| crystal | space group | case | method | remark | result |
|---|---|---|---|---|---|
| tungsten(IV) sulfide (WS2) | - | ultrathin sheet, 2L, θ = 180°, S atop W | HSE06 | - | electron affinity 3.96 eV |
| InGaSSe | - | ultrathin sheet, two monolayers in the same orientation, selenium above sulfur | r2SCAN+D3(BJ) | doubtful | electron affinity 4.46 eV |
| Al3Ga3P4As2 | Cm, #8 | 1/1 superlattice | GFN1-xTB (tight binding) | - | bulk modulus 62 GPa |
| Pd2GeSi | Pmc21, #26 | - | PBE | - | density 8.231 g/cm³; mean distance to the nearest neighbour 2.480 Å; lattice constant a 3.544 Å; lattice constant b 6.255 Å; lattice constant c 5.706 Å; mean distance from Pd to its 10 nearest neighbours 2.723 Å |